## a-InGaZnO4 (6.9 OH/nm²), N atom (in a molecule with no bond to the surface; bonded to 2 C and Si; accepting an H bond from O) of intact adsorbed SiH3(NiPr2), surface coverage 0.86 nm⁻²
r²SCAN on r²SCAN+rVV10 geometries results
remark: one small patch, and a learned potential made the glass; the surface is metastable, as it has a lower form
ground-state q_Bader(N): -1.50 e
Bader charge of N with the core hole (hole charge included): -1.32 e
extra electrons in the adsorbate's Bader volumes with the core hole relative to the ground state (overestimate of charge transfer): 0.12

## bare β-Si3N4 (0001) surface, N atom (bonded to 2 C and Sn; N-C 1.37 to 1.46 Å, N-Sn 2.10 Å) of intact adsorbed Sn(NMe2)4, surface coverage 0.67 nm⁻²
r²SCAN on r²SCAN+rVV10 geometries results
remark: the surface is metastable, as it has a lower form
ground-state q_Bader(N): -1.32 e
Bader charge of N with the core hole (hole charge included): -1.22 e
extra electrons in the adsorbate's Bader volumes with the core hole relative to the ground state (overestimate of charge transfer): 0.28

## hydroxylated anatase TiO2(001), with 4.7 terminal OH per nm², N atom (bonded to 2 C and Hf, and to Ti of the surface; one of 2 alike) of intact adsorbed Hf(NMe2)4, coverage 0.78 per nm²
r²SCAN on r²SCAN+rVV10 geometries results
remark: the real surface's full reconstruction is left out; at best metastable, as a reacted form is lower
ground-state q_Bader(N): -1.26 e
Bader charge of N with the core hole (hole charge included): -1.20 e
extra electrons in the adsorbate's Bader volumes with the core hole relative to the ground state (overestimate of charge transfer): 0.30

## hydroxylated wurtzite ZnO(10-10) with 3.0 terminal OH, 3.0 bridging OH and 3.0 H2O per nm², N atom (in C4H13N2Si; bonded to 2 C and Si; accepting an H bond from O) of the adsorbed product of the step O-H* + SiH(NMe2)3 → O-SiH(NMe2)2* + HNMe2, surface coverage 0.75 nm⁻²
r²SCAN on r²SCAN+rVV10 geometries results
remark: the product may have lower forms
ground-state q_Bader(N): -1.49 e
Bader charge of N with the core hole (hole charge included): -1.31 e
extra electrons in the adsorbate's Bader volumes with the core hole relative to the ground state (overestimate of charge transfer): 0.15

## surface-hydroxylated m-ZrO2(-111) (4.5 OH_br/nm²), N atom (bonded to 2 C and Sn; one of 2 alike) of intact adsorbed Sn(NMe2)4, surface coverage 0.75 nm⁻²
r²SCAN on r²SCAN+rVV10 geometries results
remark: a bond of the surface opens
ground-state q_Bader(N): -1.28 e
Bader charge of N with the core hole (hole charge included): -1.19 e
extra electrons in the adsorbate's Bader volumes with the core hole relative to the ground state (overestimate of charge transfer): 0.14
CLS_max − CLS_min for N 1s over like atoms (initial state): 0.31 eV

## bare cubic TaN(100), distorted, N atom (bonded to H and 2 C, and to Ta of the surface) of intact adsorbed HNMe2, coverage 0.65 per nm²
r²SCAN on r²SCAN+rVV10 geometries results
remark: the thin slab distorts; the surface is metastable, as it has a lower form
ground-state q_Bader(N): -1.19 e
Bader charge of N with the core hole (hole charge included): -1.27 e
extra electrons in the adsorbate's Bader volumes with the core hole relative to the ground state (overestimate of charge transfer): 0.45

## wurtzite GaN (P63mc), Ge on Ga's site next to In on Ga's site, charge +1
r2SCAN meta-GGA results
Bader partial charge q on one nitrogen atom lying 1.2 Å from the defect center: -1.60 e
⟨q_Bader⟩ over 2 N atoms at 2.5 Å from the defect centre: -1.61 e
⟨q_Bader⟩ over 2 N atoms at 2.6 Å from the defect centre: -1.60 e
Bader partial charge q on one nitrogen atom lying 3.3 Å from the defect center: -1.61 e
Bader partial charge q on one nitrogen atom lying 3.5 Å from the defect center: -1.59 e
⟨q_Bader⟩ over 2 Ga atoms at 3.6 Å from the defect centre: 1.62 e

## bare TiN(100), surface N atom (bonded to 5 Ti, and to C of the adsorbate; 0.3 Å below the adsorbate-free surface's top heavy atom) beside reacted CF (split into C (on N and Ti) and F (on Ti)), coverage 0.86 per nm²
r²SCAN on r²SCAN+rVV10 geometries results
remark: other products may be lower
ground-state q_Bader(N): -1.81 e
Bader charge of N with the core hole (hole charge included): -1.53 e

## bare Mo(110), N atom (bonded to 3 C and Al) of intact adsorbed AlH3(NMe3), coverage 0.89 per nm²
r²SCAN on r²SCAN+rVV10 geometries results
remark: at best metastable, as a reacted form is lower; the hole is probably overscreened in this small cell
Bader charge of N with the core hole (hole charge included): -1.21 e
extra electrons in the adsorbate's Bader volumes with the core hole relative to the ground state (overestimate of charge transfer): 0.63

## Al1 N1, complex formed by B on the Al site and Hf on the Al site, charge state +1
r2SCAN meta-GGA results
Bader partial charge q on one nitrogen atom lying 3.3 Å from the defect center: -2.39 e
Bader partial charge q on one aluminum atom lying 3.4 Å from the defect center: 2.40 e
Bader partial charge q on one nitrogen atom lying 3.5 Å from the defect center: -2.19 e
⟨q_Bader⟩ over 3 Al atoms at 4.0 Å from the defect centre: 2.40 e
Bader partial charge q on one aluminum atom lying 4.5 Å from the defect center: 2.40 e

## hydroxylated α-Al2O3(0001) termination with 15.3 μ-OH/nm², N atom (in NH; bonded to H, and to O of the surface; donating an H bond to O) of reacted atomic N (turned into NH (with H from the slab, on O)), surface coverage 0.73 nm⁻²
r²SCAN on r²SCAN+rVV10 geometries results
remark: other products may be lower
ground-state q_Bader(N): -0.29 e
site-resolved N spin moment in the electronic ground state: 0.53 μ_B

## bare Ge(100) in the p(2×2) buckled-dimer reconstruction, N atom (in H3N2; bonded to H and N, and to Ge of the surface) of the adsorbed product of the step N2H4 → NHNH2* + H* (N2H4 dissociates at a bond to H), surface coverage 0.78 nm⁻²
r²SCAN on r²SCAN+rVV10 geometries results
remark: the product may have lower forms
ground-state q_Bader(N): -0.89 e
Bader charge of N with the core hole (hole charge included): -0.85 e
extra electrons in the adsorbate's Bader volumes with the core hole relative to the ground state (overestimate of charge transfer): 0.42